DFT results

Sc₄Ni₃Rh in #47 | r2SCAN meta-GGA | elastic constant (C44): 42.9 GPa | elastic constant (C55): 51.9 GPa | elastic constant (C66): 51.9 GPa
Y₆SnSe₂S₃ in #12 | r2SCAN meta-GGA | elastic constant (C46): -10.8 GPa
Hf₃IrCu₂ in #164 | r2SCAN meta-GGA | elastic constant (C11): 246 GPa | elastic constant (C12): 125 GPa | elastic constant (C13): 114 GPa | elastic constant (C33): 239 GPa | elastic constant (C44): 48.4 GPa | elastic constant (C14): 12.5 GPa
ZnIn₂SnO₆ in #146 | r2SCAN meta-GGA | elastic constant (C15): -6.9 GPa
K₃BAs₂ in #15 | r2SCAN+rVV10 | elastic constant (C46): 2.9 GPa
BaCu10P4 in C2/m | r2SCAN meta-GGA | elastic constant (C46): -5.7 GPa
UVO₅ in #57 | r2SCAN+U | elastic constant (C11): 351 GPa | elastic constant (C12): 46.9 GPa | elastic constant (C13): 46.1 GPa | elastic constant (C22): 305 GPa | elastic constant (C23): 153 GPa | elastic constant (C33): 327 GPa
Ca₃Be₂(HPO₄)₂(PO₄)₂·4H₂O in #2 | r2SCAN meta-GGA | elastic constant (C44): 40.0 GPa | elastic constant (C55): 43.5 GPa | elastic constant (C66): 49.3 GPa | elastic constant (C14): -0.2 GPa | elastic constant (C15): -2.8 GPa | elastic constant (C16): -4.7 GPa
C₈H₃BrO₄Zn in #14 | r2SCAN+rVV10 | elastic constant (C46): 5.3 GPa
LaBN2 in P-1 | r2SCAN meta-GGA | elastic constant (C24): -2.9 GPa | elastic constant (C25): -3.0 GPa | elastic constant (C26): 30.4 GPa | elastic constant (C34): -16.5 GPa | elastic constant (C35): 16.1 GPa | elastic constant (C36): 22.5 GPa
ZrP₂O₆F₂ in #164 | r2SCAN+rVV10 | elastic constant (C11): 171 GPa | elastic constant (C12): 48.3 GPa | elastic constant (C13): 17.7 GPa | elastic constant (C33): 16.5 GPa | elastic constant (C44): 28.4 GPa | elastic constant (C14): -14.6 GPa
Sb₂S₃ in #12 | r2SCAN+rVV10 | elastic constant (C46): 8.1 GPa
CsGdMnSe3 in Cmcm | r2SCAN+rVV10 | elastic constant (C44): 9.4 GPa | elastic constant (C55): 24.2 GPa | elastic constant (C66): 16.7 GPa
NiZn2Al in P63/mmc | r2SCAN meta-GGA | elastic constant (C11): 229 GPa | elastic constant (C12): 97.3 GPa | elastic constant (C13): 60.1 GPa | elastic constant (C33): 226 GPa | elastic constant (C44): 52.6 GPa
CeIr2B2 in Fddd | r2SCAN meta-GGA | elastic constant (C11): 224 GPa | elastic constant (C12): 149 GPa | elastic constant (C13): 193 GPa | elastic constant (C22): 341 GPa | elastic constant (C23): 120 GPa | elastic constant (C33): 262 GPa
Fe(SeO₄)F in #2 | r2SCAN+U | elastic constant (C11): 111 GPa | elastic constant (C12): 19.9 GPa | elastic constant (C13): 36.0 GPa | elastic constant (C22): 86.7 GPa | elastic constant (C23): 26.7 GPa | elastic constant (C33): 123 GPa